DFT results

| Crystal | System | Functional | Remark | FS segregation energy with the solute in its most stable site on either fracture surface, substitutional site in bulk Rh as zero (negative = bound) [eV] |
|---|---|---|---|---|
| Hf at the Σ5 (001) twist boundary in face-centred cubic Rh | one solute atom per 0.72 nm² | DFT (r2SCAN) | not checked against measurements | -0.37 |